Simulation summary

- W₂MoCrC₄ (Cm, monoclinic): SCAN (remark: doubtful: it includes the strain energy of another functional's geometry) formation energy from the elements -0.02 eV per atom
- SnGe₄Pb (P3m1, trigonal): PBEsol formation energy from the elements 0.15 eV per atom
- BaSrZrTiO₆ (Pmmm, orthorhombic): r²SCAN formation energy from the elements -3.49 eV per atom
- Ba₃Cr₈Bi₄ (P6₃mc, hexagonal): PBE formation energy from the elements 0.14 eV per atom
- KLiTa₂Se₆ (R3, rhombohedral): PBE formation energy from the elements -0.78 eV per atom
- Rb2AuAlF6 (Fm-3m): revPBE+D3(BJ) formation energy from the elements -2.54 eV per atom
- SnPtS4 (P3m1): r²SCAN (remark: doubtful: it includes the strain energy of another functional's geometry) formation energy from the elements -0.47 eV per atom
- ZrPt₂SnS₈ (P2, monoclinic): LDA (remark: doubtful: it includes the strain energy of another functional's geometry) formation energy from the elements -0.77 eV per atom
- ordered Cd₀.₅Zn₀.₅O (P6₃mc, hexagonal): PBE formation energy from the elements -1.17 eV per atom
- Mo2TiCrN4 (P2/m): PET-OMat-S (machine-learned potential) formation energy from the elements -0.66 eV per atom
- Ta₂Mo₂S₇Se (P3m1, trigonal): PBE (remark: doubtful: it includes the strain energy of another functional's geometry) formation energy from the elements -0.96 eV per atom
- La₂Au₄AgAl (R-3m, rhombohedral): PBE formation energy from the elements -0.63 eV per atom
- BaMgPt₆O₈ (Pm-3, cubic): LDA (remark: doubtful: it includes the strain energy of another functional's geometry) formation energy from the elements -1.19 eV per atom
- ordered InP₀.₈As₀.₂ (R3m, rhombohedral): AM05 formation energy from the elements -0.21 eV per atom
- ordered CsCl₀.₇₅Br₀.₂₅ (Pmmm, orthorhombic): LDA formation energy from the elements -2.14 eV per atom
- AlTaO₄ (P-4m2, tetragonal): LDA formation energy from the elements -3.11 eV per atom
- TaLiS₂ (P6₃/mmc, hexagonal): PBEsol formation energy from the elements -1.12 eV per atom
- TaMo2N3 (P63/mmc): PET-MAD-S 1.6 (machine-learned potential) formation energy from the elements -0.71 eV per atom
- Pr2Mn3Sb4S12 (Cm): PBE formation energy from the elements -1.05 eV per atom
- Co₃Fe (P-6m2, hexagonal): PBE formation energy from the elements 0.05 eV per atom
- WPCl (P-6m2, hexagonal): PBE+D3(BJ) formation energy from the elements 0.01 eV per atom
- TlBiTeSe (C2/m, monoclinic): r²SCAN (remark: doubtful: it includes the strain energy of another functional's geometry) formation energy from the elements -0.41 eV per atom
- NaCuO (P4/mmm, tetragonal): LDA (remark: doubtful: it includes the strain energy of another functional's geometry) formation energy from the elements -0.99 eV per atom
- Co2ZrSi6 (P-3m1): PBEsol formation energy from the elements -0.56 eV per atom